First-principles data

## NaLuBi2O6 (R3)
PBEsol results
remark: doubtful
static permittivity: 22

## monoclinic AgCNS, +1.5% shear deformation between [010] and [100]
r2SCAN results
remark: doubtful: it relaxed to a cell whose proportions differ from the given one's by over 8%
static permittivity: 11